{"formula": "LaY2O4I", "sg": "P4/mmm, no. 123", "xc": "GGA-PBEsol", "elastic constant C33 [GPa]": 76.91, "elastic constant C44 [GPa]": 2.12, "Poisson's ratio (Hill average)": 0.352}
{"formula": "RhPt3", "sg": "P4/mmm", "xc": "r²SCAN", "elastic constant C33 [GPa]": 351.0, "elastic constant C44 [GPa]": 85.53, "Poisson's ratio (Hill average)": 0.374, "longitudinal speed of sound in a polycrystal [km/s]": 4.431, "transverse speed of sound in a polycrystal [km/s]": 1.987, "elastic Debye temperature [K]": 270.9}